Calculated properties

| crystal | system | functional | remark | Ru 3d5/2 chemical shift referenced to the substrate's own Ru 3d5/2 line [eV] |
|---|---|---|---|---|
| bare RuAl(110) | surface Ru atom (bonded to 8 Al and 6 Ru; 2.1 Å below the surface's top heavy atom; one of 8 alike) | RPBE ΔSCF on r²SCAN+rVV10 geometries | its lab check passed, but had no case like this | 0.14 |